First-principles data

crystal; symmetry; method; largest altermagnetic splitting between spin-up and spin-down bands [eV]; avg. altermagnetic splitting ΔE_avg [eV]; E(lowest non-altermagnetic order) − E(lowest altermagnetic order) [meV per magnetic atom]
orthorhombic Br2ClV; Fddd; r2SCAN+U+rVV10; 0.14; 0.031; 2.3
orthorhombic MgMnTe2; Pnnm; r2SCAN+rVV10; 0.49; 0.110; 18.5